Computed values

formula & space group & method & remark & formation energy [eV per atom] \\
\hline
MnFe3 & Cmmm & AM05 & doubtful: it includes the strain energy of another functional's geometry & 0.04 \\